formula & space group & system & functional & remark & result \\
\hline
Al$_4$Cu$_5$Co & C2/m, no. 12 & (010) face, film thickness 7.9 Å & r²SCAN & - & density of states within about 0.2 eV of the Fermi level 0.405 states/eV per atom; largest spin moment on one atom 1.891 μB \\
PdLa$_3$ & Cmcm, no. 63 & neutral La self-interstitial, 24-atom supercell, Pd-rich conditions & PBEsol & - & formation energy 2.20 eV \\
Pt$_3$PdSe$_8$ & R$\bar{3}$, no. 148 & - & PBEsol+DMFT & - & calculated band gap 0.00 eV \\
Mo$_5$Se$_8$Te$_2$ & - & 2D sheet & HSE06@PBE & - & electron affinity 3.50 eV \\
Al$_2$Cu$_2$NbTa & Amm2, no. 38 & neutral Nb-on-Al antisite defect (next to 2 Al, 4 Cu, 3 Nb and 3 Ta), 36-site supercell, all Δμ = 0 relative to the elemental phases & PBEsol & - & formation energy 1.56 eV \\
Ti5Rh & P4/mmm & - & PBEsol & - & density of states within about 0.4 eV of the Fermi level 1.300 states/eV per atom \\
V5B2C & I4/mcm & - & r²SCAN & - & lattice constant a 5.550 Å; lattice constant c 10.21 Å \\
SnIn & P$\bar{6}$m2, no. 187 & (11$\bar{2}$0) face, film thickness 14.6 Å & PBEsol & - & density of states within about 0.2 eV of the Fermi level 0.538 states/eV per atom \\
Mo2GaC MAX phase & P63/mmc & (10-10) surface, 5.3 Å film & HSE06 & - & density of states within about 0.2 eV of the Fermi level 0.745 states/eV per atom \\
CaMgIn & P4/nmm & (100) surface, 8.9 Å film & r²SCAN & - & surface energy 0.80 J/m2 \\
Pb$_2$Ca$_2$Te$_3$S & I4/mmm, no. 139 & - & RPA@r2SCAN & - & formation energy -1.21 eV/atom \\
V2AlC MAX phase & P63/mmc & - & WC & - & density of states within about 0.4 eV of the Fermi level 0.547 states/eV per atom \\
In$_3$N$_2$P & P3m1, no. 156 & - & r2SCAN+rVV10+SOC & - & density of states within about 0.4 eV of the Fermi level 0.066 states/eV per atom \\
Bi$_2$SnZn & I$\bar{4}$2d, no. 122 & (110) face, film thickness 4.6 Å & HSE12s & doubtful: it includes the strain energy of another functional's geometry & surface energy 0.34 J/m2 \\
HfTi3Zn8 & P3m1 & neutral Ti vacancy (next to 3 Hf, 1 Ti and 12 Zn), 36-atom cell, from the pure elements & AM05 & doubtful: it includes the strain energy of another functional's geometry & formation energy 2.94 eV \\
SbBrCl3 & P1 & I substituting for Br (site 1 of 2), 1 in 6 & r2SCAN+D3(BJ) & - & lattice constant a 6.840 Å; lattice constant b 6.889 Å; lattice constant c 7.657 Å; mean distance from the doped site to its nearest neighbour 2.723 Å; change in volume per atom 1.610 % \\
FeIr8 & I4/mmm & (100) surface, 8.1 Å film & PBEsol & - & magnetic moment 0.22 μB/atom \\
Sc3NiC4 & Immm & - & WC & - & density of states within about 0.2 eV of the Fermi level 0.294 states/eV per atom \\
Bi$_2$YbO$_4$Br & P4/mmm, no. 123 & neutral Br self-interstitial, 32 atoms/cell & r²SCAN & - & largest shift of a host atom 1.098 Å \\
InPtMg & - & (110) thin film, approximately 11 Å thick, with Ga on the outermost In sites & r²SCAN & - & work function 3.87 eV \\
Ca$_2$CoCuN$_2$ & Pmmm & V$_{\mathrm{N}}^{0}$ center (next to 2 Co), 24-atom host supercell, chemical potentials taken from the elemental phases & r2SCAN+rVV10 & doubtful: it includes the strain energy of another functional's geometry & formation energy 4.35 eV \\
Nb$_2$TaTiC$_3$ & R3m, no. 160 & neutral vacancy on the C sublattice (site 3 of 3), 28-site supercell, all Δμ = 0 relative to the elemental phases & PBEsol & - & formation energy 0.56 eV \\
NbSr$_2$O$_4$ & I4/mmm, no. 139 & - & WC & - & density of states within about 0.4 eV of the Fermi level 0.357 states/eV per atom \\
V$_2$Mo$_2$STe$_7$ & P3m1, no. 156 & Al atom occupying a vanadium lattice site (6-fold site), 1 out of 6 & SevenNet-l3i5 (machine-learned potential) & doubtful: it includes the strain energy of another functional's geometry & substitution energy 1.02 eV \\